Calculated properties

One He atom in silicon-rich hydrogenated amorphous silicon nitride (SiN:H) with 13% H (modelled as Si52N56H16) was studied in PBE0-D3(BJ) on r²SCAN+rVV10 geometries (remark: not checked against measurements; the glass is a bond-switching model), where its energy of solution at the energetically preferred site (w.r.t. the free gas, negative means bound, median of 5 model cells) equals -0.03 eV.

Within rev-vdW-DF2 on r²SCAN+rVV10 geometries, one Cl2 molecule in SiO$_{2}$ (amorphous, Si:OH = 6:1, model formula Si$_{36}$O$_{75}$H$_{6}$) (remark: not checked against measurements; the glass is a bond-switching model) is found to have an energy of solution at the energetically preferred site (w.r.t. the free gas, negative means bound, median of 5 model cells) of -0.49 eV.

One Kr atom in non-crystalline Ta$_{2}$O$_{5}$ was studied in PBE0-D3(BJ) on r²SCAN+rVV10 geometries (remark: not checked against measurements; a learned potential made the glass), where its energy of solution at the energetically preferred site (w.r.t. the free gas, negative means bound, median of 5 model cells) equals 0.57 eV.

Within r²SCAN+rVV10, one H2O molecule in non-crystalline MgAl$_{2}$O$_{4}$ (remark: not checked against measurements; a learned potential made the glass; for the intact gas, which may also react with the glass) is found to have an energy of solution at the energetically preferred site (w.r.t. the free gas, negative means bound, median of 5 model cells) of -0.63 eV and a zero-point-corrected solution energy at the lowest-energy site (gas-phase reference, negative when bound, median over 5 cells) of -0.49 eV.

Within rev-vdW-DF2 on r²SCAN+rVV10 geometries, one H2 molecule in non-crystalline Hf$_{2}$Si$_{2}$O$_{5}$N$_{2}$ (remark: not checked against measurements; a learned potential made the glass) is found to have an energy of solution at the energetically preferred site (w.r.t. the free gas, negative means bound, median of 5 model cells) of -0.02 eV.

One Ar atom in amorphous GeSe was studied in r²SCAN+rVV10 (remark: not checked against measurements; a learned potential made the glass), where its energy of solution at the energetically preferred site (w.r.t. the free gas, negative means bound, median of 5 model cells) equals 0.17 eV and its zero-point-corrected solution energy at the lowest-energy site (gas-phase reference, negative when bound, median over 5 cells) equals 0.19 eV.

Within rev-vdW-DF2 on r²SCAN+rVV10 geometries, one Ar atom in non-crystalline InGaZnO$_{4}$ (remark: not checked against measurements; a learned potential made the glass) is found to have an energy of solution at the energetically preferred site (w.r.t. the free gas, negative means bound, median of 5 model cells) of 1.51 eV.

One Ar atom in non-crystalline Y$_{2}$Si$_{2}$O$_{7}$ was studied in rev-vdW-DF2 on r²SCAN+rVV10 geometries (remark: not checked against measurements; a learned potential made the glass), where its energy of solution at the energetically preferred site (w.r.t. the free gas, negative means bound, median of 5 model cells) equals 0.58 eV.